Computed values

crystal; space group; system; functional; remark; result
orthorhombic Ga3NAsSb(100) slab; Imm2; 7.5 Å slab; DFT (LDA); -; theoretical VBM–CBM gap 0.0 eV
tetragonal Rh-Pt-Ag compound RhPtAg; P4/nmm; Ni_Pt, 25% Ni substitution; DFT-r2SCAN; -; electronic density of states near the Fermi level (within about 0.4 eV) 0.963 states/eV per atom
trigonal ordered CdS0.5Se0.5(11-20) slab; P3m1; 6.3 Å slab; DFT-r2SCAN; -; ionization energy 6.2 eV
ScZr3Ru4; R-3m; (10-10) surface, 5.3 Å film; DFT-HSE06; -; electronic density of states near the Fermi level (within about 0.2 eV) 0.664 states/eV per atom
tetragonal Ca-Ti-Ir compound CaTi2Ir2(100) slab; I4/mmm; 8.4 Å slab; r²SCAN+SOC; doubtful: it includes the strain energy of another functional's geometry; surface formation energy 1.7 J/m2
orthorhombic Zr-Co compound Zr4Co; Ibam; -; HSE12s; -; theoretical VBM–CBM gap 0.0 eV
hexagonal Pt-Sn compound Pt3Sn(0001) slab; P63/mmc; 4.6 Å slab; DFT-r2SCAN; -; "avg. NN distance rNN 2.780 Å; height difference between the highest and lowest nuclei in the film 2.588 Å; minimum atomic pair distance r_min 2.752 Å"
ScAlO3 perovskite; Pnma; Ti_Sc, 1 in every 8 substituted; DFT-HSE06; doubtful; theoretical max. energy gap near EF 3.124 eV
rhombohedral sodium mercury fluoride (Na3HgF6); R3; neutral V_Na (site 2 of 3), 30-atom host supercell, chemical potentials taken from the elemental phases; r²SCAN-L; doubtful: it includes the strain energy of another functional's geometry; formation enthalpy 6.3 eV
monoclinic Rh-Co-Ni compound Rh4CoNi5(110) slab; C2/m; 10.5 Å slab; DFT-HSE06; -; theoretical VBM–CBM gap 0.0 eV
cubic W-Mn compound WMn2; Fd-3m; -; HSEsol; -; electronic density of states near the Fermi level (within about 0.4 eV) 0.800 states/eV per atom
EuGe2-type BaSi2; -; -; WC; -; electronic density of states near the Fermi level (within about 0.4 eV) 0.357 states/eV per atom
Cr-Co compound Cr3Co; -; slab model of the (001) surface, ~8 Å thick ({110} of the parent cubic lattice), outermost Co replaced by Cu; DFT-r2SCAN; doubtful; "electronic density of states near the Fermi level (within about 0.2 eV) 0.764 states/eV per atom; spin polarisation in the vicinity of the Fermi level 26.15 %; maximum local spin moment 2.981 μB"
monoclinic Zr-Fe-Cu compound Zr2Fe2Cu; C2/c; -; DFT-PBEsol; -; volume 15 Å^3/atom
monoclinic Ca-Au-In-Ga compound CaAuInGa; C2/m; -; PET-OMat-S (machine-learned potential); -; volume 22 Å^3/atom
monoclinic calcium yttrium hafnium arsenide (Ca3YHf2As6); C2/m; -; DFT-r2SCAN; -; volume 24 Å^3/atom